First-principles data

[HSE] monoclinic hafnium(IV) oxide (space group P2_1/c, no. 14), pair made of substitutional strontium on the hafnium site and a vacant oxygen site, charge +1, spin 1/2, on the O site with 3 Hf at a mean 2.08 Å, about C1 symmetry, nucleus: Hf with 7 O at 2.04 to 2.26 Å, 2.21 Å from the atom with the most spin (remark: this charge is never the stable one; the isotropic part lacks core polarization): isotropic ¹⁷⁷Hf hyperfine coupling a = -13.0 MHz, axial ¹⁷⁷Hf hyperfine coupling b (A∥ = a + 2b) = 0.36 MHz